Formula & Case & Theory & Remark & Result \\
\hline
initially bare GaN(10-10), after adsorbing 6.1 HF per nm² & 0.99 nm² cell & r2SCAN+rVV10 & from a provisional projection & ⟨ICOHP⟩ of intact N–Ga back bonds, before modification, surface N sites taking up 1 added H -7.05 eV; mean ICOHP of the intact N–Ga back bonds after modification, for surface N bonded to 1 added H -5.64 eV \\
reconstructed clean β-Ga$_2$O$_3$(010) surface after adsorption of 2.9 HCl molecules per nm² & simulation cell with a 1.37 nm² cross-section parallel to the surface & r2SCAN+rVV10 & from a provisional projection & ⟨ICOHP⟩ of intact O–Ga back bonds, before modification, surface O sites taking up 1 added H -6.89 eV; mean ICOHP of the intact O–Ga back bonds after modification, for surface O bonded to 1 added H -4.71 eV \\